We ran r2SCAN on La8Bi3Te4Se in R-3m and found that its lattice constant a is 9.216 Å and its lattice constant c is 22.56 Å.